amorphous SiO2 with 4.1 OH/nm², reaction O-H* + AlMe3 → O-AlMe2* + CH4 (AlMe3 = trimethylaluminium) at a full inhibitor layer of (dimethylamino)trimethylsilane (bound by SiMe3(NMe2) + H* → SiC3H9* + C2H7N; 2.8 per nm²), less one molecule per cell,, A = 1.45 nm² per cell; ωB97M-V//r2SCAN+rVV10 (remark: not checked against measurements; one patch of a glass that a learned potential made; the slab has a lower form); TS energy relative to separated reactants -0.26 eV; surface reaction barrier starting from the adsorbed state 0.71 eV; change in transition-state energy on inhibition, inhibited minus uninhibited, most favourable site on each surface 0.46 eV; energy change of reaction from isolated reactants to adsorbed products -2.66 eV; reaction energy including product desorption, relative to the separated reactants -2.45 eV